DFT results

r²SCAN gives Ti$_6$Al$_2$C (Fm$\bar{3}$m, #225) (remark: without LO-TO splitting) a top zone-centre optical mode of 608 cm^-1.
r2SCAN+U gives BaInCrF$_6$ (P3m1, #156) (remark: without LO-TO splitting) a top zone-centre optical mode of 526 cm^-1.
r²SCAN predicts that Y$_2$Ag$_3$ScS$_6$ (C2/m, #12) (remark: has imaginary modes; without LO-TO splitting) has a top zone-centre optical mode of 329 cm^-1.
r2SCAN+rVV10 predicts that anti-PbCl2-type Cs$_2$Se (remark: without LO-TO splitting) has a top zone-centre optical mode of 118 cm^-1.
PBEsol+U predicts that Ba2V3O9 (P21) (remark: without LO-TO splitting) has a top zone-centre optical mode of 913 cm^-1.
r2SCAN+rVV10 gives MgCd$_2$ZnSe$_4$ (I$\bar{4}$, #82) (remark: without LO-TO splitting) a top zone-centre optical mode of 296 cm^-1.
r2SCAN+U predicts that FeW$_3$(PO$_4$)$_6$ (P1, #1) (remark: without LO-TO splitting) has a top zone-centre optical mode of 1288 cm^-1.
r²SCAN gives Ba2P2TeO9 (P-1) (remark: without LO-TO splitting) a top zone-centre optical mode of 1164 cm^-1.